Calculated properties

According to DFT-HSE06, a La–Si defect pair (La_{Al}–Si_{Al}) in corundum (Al2O3) (charge 0, spin 1/2, about C1 symmetry, nucleus: Si with 3 O at 1.69 to 1.72 Å, part of the defect and with the most spin) (remark: this charge is never the stable one; the isotropic part lacks core polarization) has an isotropic ²⁹Si hyperfine parameter A_iso of -2142 MHz and an anisotropic HF interaction constant b for ²⁹Si (defined by A∥ = a + 2b) of -50.2 MHz.

At the PBEsol on HSE06 geometries level, a Si-vacancy complex (Si_{C}–v_{C}) in C (Fd-3m, #227) (charge 0, spin 1, about D3d symmetry, nucleus: Si with 6 C at 1.98 to 1.99 Å, part of the defect, 1.98 Å from the atom with the most spin) (remark: the isotropic part lacks core polarization) shows an isotropic ²⁹Si hyperfine parameter A_iso of 37.1 MHz and an anisotropic HF interaction constant b for ²⁹Si (defined by A∥ = a + 2b) of -0.88 MHz.

At the PBEsol on HSE06 geometries level, C-site Se in 4H-SiC (4H polytype, charge +1, spin 1/2, on the hexagonal site of C, about Cs symmetry, nucleus: Si with 4 C at 1.88 to 1.90 Å, 2.68 Å from the atom with the most spin) (remark: the isotropic part lacks core polarization) shows an isotropic ²⁹Si hyperfine parameter A_iso of 1.38 MHz and an anisotropic HF interaction constant b for ²⁹Si (defined by A∥ = a + 2b) of -1.94 MHz.

At the DD-PBE0 on HSE06 geometries level, a Te–Te defect pair (Te_{Si}–Te_{Si}) in diamond cubic Si (charge +1, spin 1/2, about C3v symmetry, nucleus: Si with 4 Si at 2.35 to 2.36 Å, 4.49 Å from the atom with the most spin, mean of 3 alike) (remark: probably depends on the cell's size; the isotropic part lacks core polarization) shows an isotropic ²⁹Si hyperfine parameter A_iso of -19.0 MHz and an anisotropic HF interaction constant b for ²⁹Si (defined by A∥ = a + 2b) of -0.21 MHz.

At the PBEsol on HSE06 geometries level, a Si–vacancy defect pair (Si_{Ga}–v_{Ga}) in zinc-blende GaAs (charge -1, spin 1/2, about C1 symmetry, nucleus: Si with 4 As at 2.35 to 2.41 Å, part of the defect, 4.67 Å from the atom with the most spin) (remark: the isotropic part lacks core polarization) shows an isotropic ²⁹Si hyperfine parameter A_iso of 1.73 MHz and an anisotropic HF interaction constant b for ²⁹Si (defined by A∥ = a + 2b) of 0.10 MHz.

At the PBEsol on HSE06 geometries level, a N–Si defect pair (N_{O}–Si_{Hf}) in HfO2 (Pca21, #29) (charge 0, spin 1/2, on the O site with 3 Hf at a mean 2.10 Å, about C1 symmetry, nucleus: Si with 4 O at 1.69 to 1.97 Å and 1 N at 1.83 Å, part of the defect, 1.83 Å from the atom with the most spin) (remark: this charge is never the stable one; the electron may be partly the host's own; the isotropic part lacks core polarization) shows an isotropic ²⁹Si hyperfine parameter A_iso of 38.9 MHz and an anisotropic HF interaction constant b for ²⁹Si (defined by A∥ = a + 2b) of 0.83 MHz.

According to r²SCAN on HSE06 geometries, a C–S defect pair (C_{Si}–S_{O}) in α-quartz SiO2 (P3221, #154) (charge -1, spin 1/2, about C1 symmetry, nucleus: Si with 4 O at 1.60 to 1.62 Å, 2.92 Å from the atom with the most spin) (remark: a lower, rearranged state exists; the isotropic part lacks core polarization) has an isotropic ²⁹Si hyperfine parameter A_iso of -37.1 MHz and an anisotropic HF interaction constant b for ²⁹Si (defined by A∥ = a + 2b) of -3.20 MHz.

According to DFT-HSE06, a N–Si defect pair (N_{O}–Si_{Hf}) in HfSiO4 (I41/amd, #141) (charge -2, spin 1/2, about C1 symmetry, nucleus: Si with 1 N at 1.68 Å and 2 O at 1.77 to 1.79 Å, part of the defect and with the most spin) (remark: the isotropic part lacks core polarization) has an isotropic ²⁹Si hyperfine parameter A_iso of -2092 MHz and an anisotropic HF interaction constant b for ²⁹Si (defined by A∥ = a + 2b) of -59.3 MHz.